First-principles data

Ni4TeSSe6 [Cm, monoclinic] / MACE-MPA-0 (machine-learned potential) (remark: doubtful: it includes the strain energy of another functional's geometry) / E_mix (ref. Ni2TeSe3 and Ni2SSe3, both C2/m) 4.973 meV/atom